Computed values

Q: What does CCSD(T)//ωB97X-D3(BJ) give for the reaction BH3(AsH3)(g) → BH3(g) + AsH3(g) (remark: not checked against measurements)?
A: The bond dissociation energy D_0 is 0.60 eV.

Task: estimate the ωB97M-V//ωB97X-D3(BJ) result for the splitting of a free CoCl(CO) molecule into neutral Co(CO) and Cl fragments (remark: not checked against measurements; spin-contaminated).
Answer: bond dissociation energy D_0 4.72 eV